First-principles data

At the DFT-r2SCAN level, wurtzite-structure AlN with 16.7% of its cation sites occupied by Ga (zero external stress, random alloy modelled by one Al40Ga8N48 SQS) shows a static relative permittivity εr normal to c at constant strain of 8.06 and a static dielectric tensor component ε33 at fixed strain of 9.35.
According to DFT-HSE06, hexagonal wurtzite GaN with 8.33% anion-site As doping (Ga48N44As4 supercell, cell shape and volume relaxed to zero stress) (remark: not checked against measurements) has a stiffened longitudinal acoustic velocity along c of 7.80 km s⁻¹.
According to DFT-r2SCAN, polar orthorhombic (Pca21) Hf0.5Zr0.5O2 ((011) film at +3% biaxial strain, one quasi-random Hf16Zr16O64 cell, single domain, axis 1 the long one and 3 along the polarization as counted from fluorite) (remark: not checked against measurements) has a d33,f along the film normal of -4.22 pm/V.
At the DFT-HSE06 level, the point defect Co_i in wurtzite GaN (space group P6_3mc, no. 186) (charge +2, spin 3/2, about C3v symmetry, nucleus: Ga with 4 N at 1.93 to 2.00 Å, 4.03 Å from the atom with the most spin, mean of 3 alike) (remark: the isotropic part lacks core polarization) shows a ⁶⁹Ga A-tensor eigenvalue of least magnitude of 20.8 MHz, an intermediate-magnitude principal value of the ⁶⁹Ga hyperfine tensor of 20.8 MHz and a gallium-69 hyperfine parameter along the principal axis of strongest coupling of 28.1 MHz.
According to DFT-r2SCAN, brittle cleavage along a (111) sheet of C solutes occupying Si lattice sites in cubic Si (space group Fd-3m, no. 227) (C coverage 1.95 atoms nm⁻² or 1 per 4 primitive 1×1 cells, no net cell charge, cleavage through a 2.36 Å interlayer gap) has a decohesion stress at 0.25 Å opening without atomic relaxation of 18.7 GPa, a decohesion stress at 0.45 Å opening without atomic relaxation of 23.1 GPa, a decohesion stress at 0.56 Å opening without atomic relaxation of 23.6 GPa, a decohesion stress at 0.65 Å opening without atomic relaxation of 23.4 GPa, a decohesion stress at 0.9 Å opening without atomic relaxation of 21.2 GPa and a decohesion stress at 1.4 Å opening without atomic relaxation of 12.8 GPa.
According to PBE0-D3(BJ)/SMD//B3LYP-D4 with 12 explicit outer waters, the ligand-exchange equilibrium [WO(O2)2(OH)(H2O)]⁻ + H2O2 ⇌ [WO(HO2)(O2)2(H2O)]⁻ + H2O in water (ligand, in any protonation state: peroxide) (remark: not checked against measurements, and ωB97M-V/SMD's mean absolute error on binding constants is 1.8 log units) has a common logarithm of the reaction equilibrium constant at 25 °C of -0.8.
According to ωB97M-V//ωB97X-D3(BJ), gaseous SiCl2(NHtBu)⁺ (cation of: (tert-butylamido)dichlorosilicon) has a spin multiplicity of the ground state of 1.
At the transition-state theory on HSE06-D3(BJ)//r²SCAN+rVV10 level, tricarbonyl(trimethylenemethane)ruthenium adsorbed on a full inhibitor layer of methanesulfonic acid (bound by MeSO3H + OH* → CH3SO3* + H2O; 3.4 per nm²) on amorphous SiO2 with 4.1×10¹⁴ OH/cm² (slab cell with a surface area of 1.45 nm²) (remark: not checked against measurements; one patch of a glass that a learned potential made; the slab has a lower form; with estimated vibrations) shows an Arrhenius activation energy for molecular desorption (250 °C) of 0.57 eV, a log10[k_des,mol (s⁻¹)] at 150 °C of 10.7, a log10[k_des,mol (s⁻¹)] at 250 °C of 12.1 and a log10[k_des,mol (s⁻¹)] at 350 °C of 12.9.
At the ωB97M-V/C-PCM//B3LYP-D4 with no outer waters level, the reaction of [Zn(HO2)(H2O)5]⁺ with HO2⁻ in water yielding dissolved [Zn(HO2)2(H2O)3] plus 2 H2O (ligand, in any protonation state: peroxide) (remark: the same calculation in ωB97M-V/SMD missed its lab check) shows a log10 of the complex formation constant at 25 °C of 14.6.
At the r²SCAN+rVV10 level, 1T-PtSe2 monolayer, free-standing, with adjacent upper-face and lower-face Se vacancies at minimum separation and one Zn atom (relaxed adsorption geometry) (remark: this method missed its lab check) shows an absolute out-of-plane displacement from the sheet mid-plane of 1.08 Å.
At the LC-ωPBE-D3(BJ)/SMD//B3LYP-D4 level, the aqueous cleavage of the Si-N bond of Si(NH2)3-NHSiH3 (a cluster model of silicon nitride) by water (3 further explicit waters, in pure water, associative path) (remark: this method missed its lab check; the change with temperature is unreliable; ωB97M-V's Si-N barriers are far below those from measured etch rates) shows a log10 k (Eyring, per bond, k in s⁻¹, 80 °C, pure water) of 0.6 and a log10 k (Eyring, per bond, k in s⁻¹, 160 °C, pure water) of 1.4.
At the transition-state theory on r²SCAN+rVV10 level, the reaction O-[C5H13O2Si]* + Hf(NMe2)4 → O-Hf(NMe2)3* + [C5H13O2Si]NMe2 (Hf(NMe2)4 = tetrakis(dimethylamido)hafnium) at a full inhibitor layer of trimethoxy(propyl)silane (bound by Si(nPr)(OMe)3 + H* → SiC5H13O2* + CH4O; 2.0 per nm²), less one molecule per cell, on amorphous WO3, OH coverage 4.1 nm⁻² (native WOx model) (lateral cell area 1.46 nm², under 10 Pa of gas) (remark: not checked against measurements; from a constrained structure, not a true saddle; one patch of a glass that a learned potential made; with estimated vibrations) shows a log10 of the attempt frequency for reaction from the adsorbed state in s⁻¹ at 250 °C of 9.6 and a log10 of the first-order rate constant for reaction of the adsorbed species, in s⁻¹, at 250 °C of -4.8.